Simulation summary

Au$_7$Zn intermetallic (#225) | r2SCAN | reflectance dip wavelength: 490 nm | reflectance R(λ$_{dip}$): 43 %
Sc$_2$Ni$_2$Sn intermetallic (#65) | r2SCAN | imaginary part of the interband dielectric function at 3 eV: 15 | imaginary part of the interband dielectric function at 5 eV: 8.3
Ca$_3$Mg$_2$Ni$_7$ intermetallic (#166) | r2SCAN | resistivity × MFP, worst axis: 24.1 ×10⁻¹⁶ Ω m²
Yb2MnH6 (Fm-3m) | r2SCAN | volume per atom: 9.1 Å^3/atom
Heusler Ru2TiSn (Fm-3m) | r2SCAN | formation energy from the elements: -0.65 eV/atom
scandium telluride (ScTe$_3$) (#11) | r2SCAN+rVV10 | real part of the dielectric constant at a wavelength of 633 nm: 3.7 | imaginary part of the dielectric function at 633 nm: 11
Ni5Zn6 (Immm) | r2SCAN | orbital-resolved DOS at E$_F$ for Ni 3d (eV⁻¹ per Ni atom): 0.58 | orbital-resolved DOS at E$_F$ for Zn 3d (eV⁻¹ per Zn atom): 0.010
ScMg$_2$Hf intermetallic (#99) | r2SCAN (remark: metallic, and in good metals electrons carry most of the heat) | ratio of bulk modulus to shear modulus: 1.34 | compressional wave velocity: 4.84 km s⁻¹ | transverse elastic wave velocity v$_t$: 2.96 km s⁻¹ | mean sound velocity v$_m$: 3.27 km s⁻¹ | Debye temperature: 344 K | amorphous limit of the lattice thermal conductivity: 0.75 W/m·K